DFT results

[HSE06 + spin-orbit coupling] Al0.8125In0.1875P/Al0.1875Ga0.8125As0.3125P0.6875 heterojunction, coherently strained to (001)-oriented GaP: conduction-band edge of Al0.1875Ga0.8125As0.3125P0.6875 above that of Al0.8125In0.1875P = 0.436 eV, valence-band edge of Al0.8125In0.1875P above that of Al0.1875Ga0.8125As0.3125P0.6875 = -0.549 eV, calculated band gap Eg of Al0.8125In0.1875P = 2.07 eV, calculated band gap Eg of Al0.1875Ga0.8125As0.3125P0.6875 = 1.96 eV
[r2SCAN+rVV10] Pm-3m LuMg(100) deposited on I-42m Cu2ZnGeSe4(001) (remark: this method failed a lab check: work of separation): work of separation (WoS) = 3.25 J/m²
[r2SCAN+rVV10] F-43m ErAuSn(110) deposited on Fm-3m NaBr(110), coincidence cell 2: work of separation (WoS) = 0.645 J/m², smallest cross-interface atomic separation = 2.72 Å, interface dipole potential = 1.10 eV
[r2SCAN+rVV10 with HSE06 band edges] Au(100)/single-layer TiS3 junction (remark: this method failed a lab check: a barrier's change between two contacts, against spectra): electron barrier height = 0.258 eV, hole barrier height = 0.857 eV
[r2SCAN+rVV10 with HSE06 band edges] Fd-3m Lu2Sn2O7(110)/Pnma GeS(001) interface: valence-band edge of Lu2Sn2O7 above that of GeS = -3.23 eV, conduction-band edge of Lu2Sn2O7 above that of GeS = -0.470 eV
[r2SCAN+rVV10 with HSE06 band edges] P6_3/mmc WSe2(0001)/Pnma SnS(100) interface: valence-band edge of WSe2 above that of SnS = -0.477 eV, conduction-band edge of WSe2 above that of SnS = -0.290 eV
[DFT (r2SCAN)] Ca0.5Ta0.5O1.5N0.17 on a 4H-SiC substrate (remark: a learned potential made the glass): volumetric mass density of the gate dielectric = 5.54 g/cm³, optical permittivity of the dielectric = 3.56
[DFT (r2SCAN)] ordered Ta2Ga0.5Al0.5C in P-6m2, #187: misfit strain for the best symmetry-preserving match to ZnO(0001) = 4.8 %, MCIA on ZnO(0001) (mismatch ≤ 2%) = 109 Å², epitaxial strain on ZnO(0001) (best simple symmetry-preserving lattice match) = 4.8 %, misfit strain for the best simple lattice match to ZnO(0001) = 4.8 %
[r2SCAN+rVV10 with HSE06 band edges] I-42m Cu2CdSnTe4(001) on F-43m SiC(100): valence-band edge of Cu2CdSnTe4 above that of SiC = 2.07 eV, conduction-band edge of Cu2CdSnTe4 above that of SiC = 0.361 eV
[r2SCAN with HSE06 band edges] interface between Os and Si(001) (remark: this method failed a lab check: a barrier's change between two contacts on one III–V crystal; this method failed a lab check: a barrier's change between two nitrides or other such compounds on Si or Ge): electron barrier height = 0.526 eV, hole barrier height = 0.593 eV [expt.: Os on Si: Schottky barrier for electrons 0.7 eV (300 K, n-type; average where reported values spread)]
[r2SCAN+rVV10 with HSE06 band edges] Os(10-10)/single-layer WS2 junction (remark: this method failed a lab check: a barrier's change between two contacts, against spectra): electron barrier height = 0.892 eV, hole barrier height = 1.17 eV
[r2SCAN+rVV10] I4/mcm W5Si3(100) deposited on Pna2_1 CdP2(010): smallest cross-interface atomic separation = 2.44 Å, interface dipole potential = 0.819 eV
[HSE06 + spin-orbit coupling] Ga0.8125Al0.1875N/AlN heterojunction, coherently strained to (0001)-oriented AlN (remark: this method failed a lab check: barrier for holes): valence-band edge of Ga0.8125Al0.1875N above that of AlN = 0.724 eV
[dielectric-dependent PBE0] Al2Ti2O7 on a GaN substrate (remark: a learned potential made the glass): calculated electronic band gap of the insulating layer = 5.57 eV
[r2SCAN+rVV10 with HSE06 band edges] monolayer GeSe on Y(0001) (remark: the sheet didn't stay whole; this method failed a lab check: a barrier's change between two contacts, against spectra): electron barrier height = 0.626 eV, hole barrier height = 1.24 eV
[r2SCAN+rVV10 with HSE06 band edges] Pnma GeS(100)/Fm-3m Tl2PtCl6(100) interface: valence-band edge of GeS above that of Tl2PtCl6 = 1.57 eV, conduction-band edge of GeS above that of Tl2PtCl6 = 0.696 eV
[r2SCAN+rVV10 with HSE06 band edges] Cmcm ScSi(111) on Fd-3m C(110) (remark: this method failed a lab check: a barrier's change between two metals on one substrate): electron barrier height = 4.10 eV, hole barrier height = 1.21 eV
[r2SCAN+rVV10] (11-2)-oriented BaGeS3 surface in P2_1/c, #14: surface energy σ = 0.51 J/m²
[DFT (r2SCAN)] amorphous SiO2/HfO2 with an oxide layer of 50% Al and 50% Ba (remark: a learned potential made the glass): added thickness = 2.52 Å, ΔE per cation vs. crystalline oxide = -0.731 eV
[r2SCAN+rVV10 with HSE06 band edges] P-3m1 CaMg2Bi2(10-11) on I41/a BaWO4(101), fit 2: valence-band edge of CaMg2Bi2 above that of BaWO4 = 5.56 eV, conduction-band edge of CaMg2Bi2 above that of BaWO4 = -0.0886 eV
[r2SCAN+rVV10] Pm-3m NbRh3(111) on P63/mmc Tl(0001): work of separation (WoS) = 2.36 J/m², smallest cross-interface atomic separation = 2.67 Å, work function difference (NbRh3 minus Tl) = 1.51 eV
[r2SCAN+rVV10 with HSE06 band edges] P4_2/mnm MgF2(100)/R-3c AlF3(01-12) interface: valence-band edge of MgF2 above that of AlF3 = -0.256 eV, conduction-band edge of MgF2 above that of AlF3 = -1.37 eV
[r2SCAN+rVV10 with HSE06 band edges] P4/nmm LaCuOSe(101)/R-3c Al2O3(0001) interface: valence-band edge of LaCuOSe above that of Al2O3 = 3.80 eV, conduction-band edge of LaCuOSe above that of Al2O3 = -1.77 eV
[r2SCAN+rVV10] P-6m2 WN(10-10) deposited on P4mm PbTiO3(100): smallest cross-interface atomic separation = 2.13 Å, interface dipole potential = 1.05 eV